- NiPd5Ga2 (space group Pbam): r2SCAN field gradient Vzz (Ni) 2.98 ×10²¹ V/m², field gradient's asymmetry (Ni) 0.34, quadrupole coupling size (Ni) 11.7 MHz, highest NQR line (Ni) 5.95 MHz, field gradient Vzz (Ga) 2.25 ×10²¹ V/m², field gradient's asymmetry (Ga) 0.11
- O8Sr6U (space group Fm-3m): r2SCAN+U field gradient Vzz (Sr) 5.03 ×10²¹ V/m², field gradient's asymmetry (Sr) 0.58, quadrupole coupling size (Sr) 37.1 MHz, highest NQR line (Sr) 6.01 MHz
- AgCaZn (space group C2/m): r2SCAN field gradient Vzz (Zn) 2.70 ×10²¹ V/m², field gradient's asymmetry (Zn) 0.18, quadrupole coupling size (Zn) 7.97 MHz, highest NQR line (Zn) 2.38 MHz
- Sc3IrO6 (space group R-3): r2SCAN field gradient Vzz (Sc) -2.89 ×10²¹ V/m², field gradient's asymmetry (Sc) 0.96, quadrupole coupling size (Sc) 15.4 MHz, highest NQR line (Sc) 2.97 MHz
- GaMnRuV (space group P4mm): r2SCAN field gradient Vzz (Ga) -4.18 ×10²¹ V/m², field gradient's asymmetry (Ga) 0.00, quadrupole coupling size (Ga) 17.3 MHz, highest NQR line (Ga) 8.64 MHz
- AgCuScCl6 (space group C2/c): r2SCAN+U field gradient Vzz (Sc) 1.40 ×10²¹ V/m², field gradient's asymmetry (Sc) 0.12, quadrupole coupling size (Sc) 7.43 MHz, highest NQR line (Sc) 1.59 MHz
- Li6RuH8 (space group Fm-3m): r2SCAN field gradient Vzz (Li) 0.24 ×10²¹ V/m², field gradient's asymmetry (Li) 0.51, quadrupole coupling size (Li) 0.236 MHz, highest NQR line (Li) 0.123 MHz, field gradient Vzz (Ru) 0.00 ×10²¹ V/m²
- C2Ga2HfNb3 (space group P3m1): r2SCAN field gradient Vzz (Hf) 10.9 ×10²¹ V/m², field gradient's asymmetry (Hf) 0.00, quadrupole coupling size (Hf) 888 MHz, highest NQR line (Hf) 190 MHz